Calculated properties

vdW-DF3-opt1 run on As2Ca3Hg2P2 [Cm, monoclinic] (remark: doubtful: it includes the strain energy of another functional's geometry) finished: mixing enthalpy with respect to C2/m Ca3Hg2As4 and C2/m Ca3Hg2P4 = 9.108 meV atom⁻¹